1. wurtzite AlN, substitutional Li on the Al site next to substitutional O on the N site, charge +1, spin 1, about Cs symmetry, nucleus: N with 4 Al at 1.88 to 1.90 Å, 2.93 Å from the atom with the most spin, mean of 2 alike: PBEsol on HSE06 geometries isotropic hyperfine parameter A_iso of ¹⁴N 0.79 MHz, dipolar hyperfine coupling T of ¹⁴N (A∥ = A_iso + 2T) 1.40 MHz, e²Qq/h (¹⁴N) 0.24 MHz, spin density integrated over the atom's Voronoi cell 0.053 electrons